First-principles data

Ta3N5 glass, reaction Ta-N + HBr → Ta-Br + H-N of one molecule with one Ta-N bond, one bond selected for low product energy, r = 1.94 Å, CN(attacked Ta) = 5 N, CN(leaving N) = 3 Ta, angles to the bond at the leaving atom 100° and 102° / r²SCAN on r²SCAN+rVV10 geometries (remark: the same calculation in r2SCAN+rVV10 missed its lab check on reaction energies; a learned potential made the glass; other bonds change too; the search is unsure in glasses with a metal; the molecule falls apart with no barrier; the attacked bond doesn't fully break) / energy change on reaction, starting from the free gas and the gas-free glass (negative when favoured) -0.12 eV